DFT results

Compound & Symmetry & Case & Theory & Result \\
\hline
trigonal InAlBP$_3$ & P3m1, #156 & on the lattice of InAlBAs3 & r2SCAN & lowest optical phonon at the zone centre (negative if imaginary) 76.40 cm⁻¹ \\
cubic platinum diantimonide & Fm$\bar{3}$m, #225 & - & MACE-MPA-0 (machine-learned potential) & lowest optical phonon at the zone centre (negative if imaginary) 99.33 cm⁻¹ \\
rhombohedral ordered Ga$_{0.75}$Al$_{0.25}$As$_{0.5}$Sb$_{0.5}$ & R3m, #160 & -1% uniaxial strain along [1-100] & PBEsol & lowest optical phonon at the zone centre (negative if imaginary) 37.90 cm⁻¹ \\
monoclinic gallium sesquisulfide & - & -1% uniaxial strain along [010] & PBEsol & lowest optical phonon at the zone centre (negative if imaginary) 67.29 cm⁻¹ \\
tetragonal BaSnN$_2$ & I$\bar{4}$2d, #122 & - & SOGGA & lowest optical phonon at the zone centre (negative if imaginary) 97.20 cm⁻¹; mean electronic relative permittivity 7.063; long-wavelength refractive index (mean over directions) 2.658 \\
LaIn2Ge2 & P-3m1 & - & MACE-MPA-0 (machine-learned potential) & lowest optical phonon at the zone centre (negative if imaginary) 60.68 cm⁻¹ \\
tetragonal LiIn$_2$SbTe$_2$ & I$\bar{4}$m2, #119 & +1.5% biaxial strain in the (110) plane & HSE06 & lowest optical phonon at the zone centre (negative if imaginary) 41.33 cm⁻¹ \\
hexagonal SrP & P$\bar{6}$2m, #189 & - & r2SCAN & lowest optical phonon at the zone centre (negative if imaginary) 104.7 cm⁻¹; mean lattice thermal conductivity at 300 K 5.101 W/(m K); lattice thermal conductivity across the c axis at 300 K 4.976 W/(m K); lattice thermal conductivity along the c axis at 300 K 5.353 W/(m K); mean lattice thermal conductivity at 300 K with a single isotope of each element 5.119 W/(m K) \\
wurtzite cadmium(II) sulfide & - & +1.5% shear strain between [0001] and [1-100] & Stillinger-Weber (force field) & lowest optical phonon at the zone centre (negative if imaginary) 96.39 cm⁻¹ \\
rhombohedral Hf$_2$Nb$_3$Pt & R$\bar{3}$m, #166 & - & PET-OMAD-S (machine-learned potential) & lowest optical phonon at the zone centre (negative if imaginary) 67.39 cm⁻¹ \\
tetragonal Cu$_2$ZnGeTe$_4$ & I$\bar{4}$, #82 & - & MACE-MPA-0 (machine-learned potential) & lowest optical phonon at the zone centre (negative if imaginary) 53.85 cm⁻¹ \\
Sr2AlTaO6 & P4/mmm & - & PBEsol & lowest optical phonon at the zone centre (negative if imaginary) 81.50 cm⁻¹ \\